| Formula | Space group | Case | Theory | Bader charge of F (ground state) [e] |
|---|---|---|---|---|
| monoclinic ordered Hf<sub>0.5</sub>Zr<sub>0.5</sub>O<sub>2</sub> | Pc, #7 | F<sub>O</sub>–Al<sub>Hf</sub> complex, polar orthorhombic phase, Hf and Zr in alternate (001) planes, charge 0, on the O site with 2 Hf at 2.04 to 2.13 Å and 1 Zr at 2.17 Å, atom: F with 1 Al at 1.99 Å, 1 Hf at 2.39 Å, 1 Zr at 2.44 Å and 1 O at 2.54 Å, part of the defect | r2SCAN | -0.86 |